DFT results

Ge3 La2 Pd1 (No. 44)
functional: DFT-r2SCAN
ωp: 3.05 eV
rms Fermi velocity ⟨v_F²⟩^(1/2): 4.67 ×10⁵ m/s
ρ0λ product: 27.5 ×10⁻¹⁶ Ω m²
lowest plasma frequency ωp: 2.90 eV
max. plasma freq.: 3.13 eV
resistivity–mean free path product along the best axis: 25.7 ×10⁻¹⁶ Ω m²

Cu2 Mn1 Pd9 (No. 123)
functional: DFT-r2SCAN
ωp: 5.64 eV
rms Fermi velocity ⟨v_F²⟩^(1/2): 4.44 ×10⁵ m/s
ρ0λ product: 8.65 ×10⁻¹⁶ Ω m²
lowest plasma frequency ωp: 5.53 eV
max. plasma freq.: 5.69 eV
resistivity–mean free path product along the best axis: 8.50 ×10⁻¹⁶ Ω m²

MgPdAg2 (P4/mmm)
functional: DFT-r2SCAN
ωp: 6.30 eV
rms Fermi velocity ⟨v_F²⟩^(1/2): 10.5 ×10⁵ m/s
ρ0λ product: 14.2 ×10⁻¹⁶ Ω m²
lowest plasma frequency ωp: 5.13 eV
max. plasma freq.: 6.81 eV
resistivity–mean free path product along the best axis: 12.7 ×10⁻¹⁶ Ω m²

Ag5 In1 La12 (No. 71)
functional: DFT-r2SCAN
ωp: 1.73 eV
rms Fermi velocity ⟨v_F²⟩^(1/2): 1.70 ×10⁵ m/s
ρ0λ product: 31.0 ×10⁻¹⁶ Ω m²
lowest plasma frequency ωp: 1.61 eV
max. plasma freq.: 1.82 eV
resistivity–mean free path product along the best axis: 28.5 ×10⁻¹⁶ Ω m²

As1 Ge1 W1 (No. 12)
functional: DFT-r2SCAN
ωp: 1.45 eV
rms Fermi velocity ⟨v_F²⟩^(1/2): 3.45 ×10⁵ m/s
ρ0λ product: 89.1 ×10⁻¹⁶ Ω m²
lowest plasma frequency ωp: 1.11 eV
max. plasma freq.: 1.75 eV
resistivity–mean free path product along the best axis: 64.9 ×10⁻¹⁶ Ω m²

Pd1 Rh5 V6 (No. 6)
functional: DFT-r2SCAN
ωp: 2.69 eV
rms Fermi velocity ⟨v_F²⟩^(1/2): 2.64 ×10⁵ m/s
ρ0λ product: 20.6 ×10⁻¹⁶ Ω m²
lowest plasma frequency ωp: 1.63 eV
max. plasma freq.: 3.50 eV
resistivity–mean free path product along the best axis: 11.9 ×10⁻¹⁶ Ω m²

In1 Y1 Zn1 (No. 186)
functional: DFT-r2SCAN
ωp: 2.36 eV
rms Fermi velocity ⟨v_F²⟩^(1/2): 6.08 ×10⁵ m/s
ρ0λ product: 55.5 ×10⁻¹⁶ Ω m²
lowest plasma frequency ωp: 1.55 eV
max. plasma freq.: 2.67 eV
resistivity–mean free path product along the best axis: 44.0 ×10⁻¹⁶ Ω m²

Au1 Ga2 Pd3 (No. 72)
functional: DFT-r2SCAN
ωp: 5.22 eV
rms Fermi velocity ⟨v_F²⟩^(1/2): 8.12 ×10⁵ m/s
ρ0λ product: 15.2 ×10⁻¹⁶ Ω m²
lowest plasma frequency ωp: 5.11 eV
max. plasma freq.: 5.29 eV
resistivity–mean free path product along the best axis: 15.0 ×10⁻¹⁶ Ω m²

WNi9In2 (P4/mmm)
functional: DFT-r2SCAN
ωp: 2.19 eV
rms Fermi velocity ⟨v_F²⟩^(1/2): 3.21 ×10⁵ m/s
ρ0λ product: 35.9 ×10⁻¹⁶ Ω m²
lowest plasma frequency ωp: 1.57 eV
max. plasma freq.: 2.45 eV
resistivity–mean free path product along the best axis: 28.9 ×10⁻¹⁶ Ω m²

FeRh4Ga5 (P4/mmm)
functional: DFT-r2SCAN
ωp: 3.37 eV
rms Fermi velocity ⟨v_F²⟩^(1/2): 4.57 ×10⁵ m/s
ρ0λ product: 22.6 ×10⁻¹⁶ Ω m²
lowest plasma frequency ωp: 2.81 eV
max. plasma freq.: 3.62 eV
resistivity–mean free path product along the best axis: 19.4 ×10⁻¹⁶ Ω m²

Fe2 Nb1 Ni8 (No. 12)
functional: DFT-r2SCAN
ωp: 2.87 eV
rms Fermi velocity ⟨v_F²⟩^(1/2): 2.05 ×10⁵ m/s
ρ0λ product: 14.8 ×10⁻¹⁶ Ω m²
lowest plasma frequency ωp: 2.33 eV
max. plasma freq.: 3.39 eV
resistivity–mean free path product along the best axis: 10.3 ×10⁻¹⁶ Ω m²

Ba2Ir3PdSb4 (P-4m2)
functional: DFT-r2SCAN
ωp: 3.63 eV
rms Fermi velocity ⟨v_F²⟩^(1/2): 4.51 ×10⁵ m/s
ρ0λ product: 18.2 ×10⁻¹⁶ Ω m²
lowest plasma frequency ωp: 2.42 eV
max. plasma freq.: 4.10 eV
resistivity–mean free path product along the best axis: 13.7 ×10⁻¹⁶ Ω m²